First-principles data

| Formula | Symmetry | Case | Functional | Remark | Result |
|---|---|---|---|---|---|
| initially bare W(110) after adding 14.2 F per nm² | - | one impact of a neutral 25 eV Ar atom, normal incidence, trajectory passing 1.68 Å from a F atom 1.6 Å above the top and 1.37 Å from a F atom 1.3 Å above the top, slab at 0 K, depth measured down from the host's highest atom, negative above it | r2SCAN molecular dynamics | one trajectory, not a mean | depth of the projectile (at 1.2 fs) -4.35 Å; depth of the projectile (at 7.1 fs) -3.70 Å; depth of the projectile (at 13 fs) -3.06 Å; depth of the projectile (at 19.1 fs) -2.44 Å; depth of the projectile (at 27.1 fs) -1.76 Å; depth of the projectile (at 38.5 fs) -1.11 Å |
| polar orthorhombic hafnium(IV) oxide | Pca2₁ | N-Zr pair (N(O)–Zr(Hf)), charge 0, spin 1/2, on the O site with 3 Hf at a mean 2.10 Å, about C1 symmetry, nucleus: Zr with 6 O at 2.04 to 2.24 Å and 1 N at 2.19 Å, part of the defect, 2.19 Å from the atom with the most spin | DD-PBE0 on HSE06 geometries | the electron may be partly the host's own; the sign means little, as η is near 1 | quadrupole coupling eQVzz/h of ⁹¹Zr -28.5 MHz |
| amorphous Ga-Zn mixed oxide with a molar Ga-to-Zn ratio of 1:2 | - | O atom (bonded to 2 Ga and 1 Zn; 2.65 Å from the defect) at interstitial H (charge -1; as a hydroxyl; nearest metals Zn at 2.5 Å, Ga at 2.5 Å, Zn at 2.6 Å, Ga at 2.7 Å and Zn at 2.8 Å) | LAK on r2SCAN geometries | such values missed their lab check; a learned potential made the glass; it may ionize in a larger cell; metals trap two of the electrons, and in HSE06 such forms are almost never as stable as charge +1 | quadrupole coupling C_Q of ¹⁷O 4.63 MHz |
| Al(CH₃)₃Cl(ads) → Al(CH₃)₂Cl(ads) + CH₃(ads) on Al-terminated ZrAl3-type ZrAl₃(110) | - | - | r2SCAN+rVV10//rev-vdW-DF2 | this method puts whole depositions too far uphill | reaction energy (each species adsorbed separately) -0.75 eV |
| (100) face of Si₀.₅Ge₀.₅ with a dimer reconstruction of 2×1 periodicity and one chemisorbed hydrogen per dimer atom | - | recoil ejection of Si from the surface, kick along the outward normal to the Si atom, which has 3 Si-Ge and 1 Si-Si bonds to the surface and lies 2.69 Å below the highest atom, 1.22 nm² cell at 0 K | r²SCAN | Bader's method divides the host's own bonds unreliably | Bader charge of the kicked Si (before the kick) 0.30 e; mean Bader charge of the Ge bonded to it (before the kick) -0.13 e; mean Bader charge of the Si bonded to it (before the kick) 0.66 e |
| Si on C's site near the interface of Al2O3 on 4H-SiC(0001) | - | 0.5 Å into the 4H-SiC from interface 2, the C face, (000-1), of 4H-SiC against Al2O3, at a site bonded to 1 O + 3 Si, Fermi level at the VBM of 4H-SiC, against Si and graphite | HISS | one site in one model; not converged with the cell's size; not checked against measurements | formation energy (charge +1) 0.24 eV |
| hydroxylated wurtzite ZnO (101̄0) with terminal OH, bridging OH and H₂O densities of 3.0, 3.0 and 3.0 nm⁻² respectively | - | reaction O-H* + SiH2Cl2 → O-SiH2Cl* + HCl (first ligand exchange), surface cell area 1.34 nm² | ωB97M-V//r2SCAN+rVV10 | r2SCAN+rVV10 missed its lab check on barriers; a higher saddle may lie on the way | activation barrier (from the adsorbed state) 0.86 eV; transition-state energy (relative to the separated reactants) -0.23 eV; reverse barrier (from an intermediate) 0.96 eV; overall barrier (largest rise from any state to a later one, desorption included) 0.86 eV |
| orthorhombic Hf0.5Zr0.5O2(100) on amorphous SiO2 | - | Hf atom (bonded to 6 O at 1.94 to 2.54 Å and 1 H at 2.10 Å; bonded to the added H; 1.3 Å into the orthorhombic Hf0.5Zr0.5O2 from the interface) at an O vacancy with added H (charge -1; 0.3 Å into the amorphous SiO2 from the interface) in a stack | PBEsol ΔSCF on HSE06 geometries | atoms' shifts narrowly missed their lab check; one small model of the interface; the alloy is an ordered stand-in; atoms move off their sites; the frozen core made Hf's shifts 21% too large in test molecules | core-level Hf 4f binding-energy shift (relative to the mean line inside the orthorhombic Hf0.5Zr0.5O2 without the defect) -0.71 eV; initial-state part of the Hf 4f shift (relative to the mean line inside the orthorhombic Hf0.5Zr0.5O2 without the defect) -0.63 eV; final-state (screening) part of the Hf 4f shift (relative to the mean line inside the orthorhombic Hf0.5Zr0.5O2 without the defect) -0.08 eV |
| NbAl3 | I4/mmm | D022 structure, under a constant hydrostatic pressure of 8 GPa, in tension along [001], other stresses relaxed, stress and strain counted from the hydrostatic state | PBEsol | past the first instability in r2SCAN | true tensile stress (at 35% tensile strain) 38.8 GPa |
| platinum dialuminide | Fm3̄m | La-on-Al substitution (La(Al)) | PBEsol on r2SCAN geometries | not checked against measurements; may not be converged with the cell's size | solution energy (against bulk La and bulk Al) 1.44 eV |
| α-Al2O3 | R-3c | C on Al's site next to Si on Al's site, charge +1, spin 1/2, about C3 symmetry, nucleus: Al with 6 O at 1.84 to 1.97 Å, 2.84 Å from the atom with the most spin, mean of 3 alike | r2SCAN on HSE06 geometries | - | quadrupole coupling eQVzz/h of ²⁷Al 5.59 MHz; net spin on the atom (in its Voronoi cell) 0.001 electrons |
| the reaction HCHO* → HCO* + H* on Ir(111) precovered with 1.9 (EtCp) per nm² | - | 1.61 nm² cell | optB88-vdW//rev-vdW-DF2 | not checked against measurements | reaction energy (each species adsorbed separately) -0.45 eV |